DFT results

compound	space group	system	experiment	theory	remark	IP [eV]
SnGe$_{3}$	No. 160	(11$\bar{2}$0) facet, d$_{slab}$ = 8.5 Å, hydrogen termination	-	r2SCAN+rVV10	-	4.66
Hg$_{2}$ZnTe$_{3}$	No. 44	(010) facet, slab thickness = 13.7 Å	-	PBE	-	5.00
ScAlN$_{2}$	No. 141	(001) facet, slab thickness = 8.3 Å	-	PBEsol	-	3.84
karrooite (MgTi$_{2}$O$_{5}$)	No. 63	(001) facet, slab thickness = 15.0 Å	-	PBE	-	6.08
Lu$_{2}$Si$_{2}$O$_{7}$	No. 12	(110) facet, slab thickness = 5.3 Å	-	r2SCAN	-	6.73
zinc-blende CdTe	F-43m	(110) surface, 13.8 Å film	ionisation energy 5.78 eV ((110) face, photothreshold)	PBE	-	5.22
HfZrS$_{4}$	No. 12	two-dimensional (2D) nanosheet, 1 ML	-	LDA	-	6.57
Bi$_{4}$SeS$_{5}$	No. 6	two-dimensional (2D) nanosheet, 1 ML	-	HSE06@PBE	doubtful	6.53
Bi2OS2	P4/nmm	sheet, 1 layer	-	optB88-vdW	-	5.27
ZrO$_{2}$	-	slab model of the (101) surface, roughly 15 Å in thickness, outermost O sites occupied by S	-	PBE	-	7.24
In$_{3}$PAsSb	No. 8	(010) facet, slab thickness = 8.9 Å	-	PBE	-	4.88
CuPt-ordered In2PAs	R3m	(11-20) surface, 8.5 Å film	-	PBEsol	-	5.07
ZnSiN$_{2}$	No. 160	(11$\bar{2}$0) facet, slab thickness = 9.2 Å	-	HSE06@PBE	-	6.39
beta-MgCl2	P-3m1	sheet, 4 layers	-	rSCAN	-	8.46
CrOCl	-	two-dimensional (2D) nanosheet	-	HSE06	-	7.72
InS	No. 12	two-dimensional (2D) nanosheet, layer count 5	-	r2SCAN+D4	-	5.94
SnGeSe4	P2/m	sheet, 2 layers	-	PBE+D3(BJ)	-	5.49
NiNbO$_{4}$	No. 13	(001) facet, slab thickness = 9.9 Å	-	r2SCAN	-	7.56
beta-BeO	-	(001) facet, slab thickness = 9.4 Å	-	HSEsol	-	8.27
BiSbTe4	C2/m	(010) surface, 9.2 Å film	-	PBE	-	4.10
β-Ag$_{2}$Te	No. 14	(010) facet, slab thickness = 6.6 Å	-	PBEsol	-	4.84
In2GaP2As	Imm2	(010) surface, 12.2 Å film	-	r2SCAN	-	5.17
monoclinic HfO$_{2}$	No. 14	(001) facet, slab thickness = 7.8 Å	-	HSE06@PBE	-	8.44
ScGe2SbSe5	P3m1	sheet, 1 layer	-	rev-vdW-DF2	doubtful	6.35